| Crystal | Case | Method | Remark | E<sub>seg</sub> vs. substitutional solute in bulk Mo (E<sub>seg</sub> < 0: segregation favored) [eV] |
|---|---|---|---|---|
| antimony segregated at the Mo(110)∥TiN(001) coincidence interface | substituting on the most open Mo site, one solute atom per 0.84 nm², matched at 12:10 surface cells, rotated by 26.2°, TiN strained by -1.9% and -4.1% | DFT (r2SCAN) | not checked against measurements; an idealized interface, with no sites tried inside the TiN | -0.28 |
| Ni at the Σ17 (530)[001] symmetric tilt boundary in bcc Mo | solute swapped for a Mo atom 1.9 Å from the plane of the boundary, one per 0.87 nm² of boundary area | DFT (r2SCAN) | this method missed its lab check | -0.40 |